Computed values

Compound; Space group; Method; Result
wadsleyite (dimagnesium silicate); No. 74; DFT-r2SCAN; "average Mg Bader charge 1.76 e; average Si Bader charge 3.31 e; average O Bader charge -1.70 e"
ZnNiPdO4; Imma; r²SCAN+U; "average Zn Bader charge 1.34 e; average Ni Bader charge 1.33 e; average Pd Bader charge 1.49 e; average O Bader charge -1.04 e"
AuNi2Zr; No. 119; DFT-r2SCAN; "average Zr Bader charge 1.68 e; average Ni Bader charge -0.32 e; average Au Bader charge -1.03 e"
LaTl5Cl8; No. 82; r²SCAN+rVV10; "average Tl Bader charge 0.74 e; average La Bader charge 2.12 e; average Cl Bader charge -0.73 e"
Ti3RhAl2C; Fd-3m; DFT-r2SCAN; "average Ti Bader charge 1.38 e; average Rh Bader charge -3.76 e; average Al Bader charge 0.90 e; average C Bader charge -2.18 e"
BiY6As2S3; No. 12; DFT-r2SCAN; "average Y Bader charge 1.76 e; average Bi Bader charge -1.69 e; average As Bader charge -1.96 e; average S Bader charge -1.65 e"
Pb2Pd; No. 140; DFT-r2SCAN; "average Pd Bader charge -0.45 e; average Pb Bader charge 0.23 e"
Fe8HfSc3; No. 160; DFT-r2SCAN; "average Sc Bader charge 1.42 e; average Hf Bader charge 1.25 e; average Fe Bader charge -0.69 e"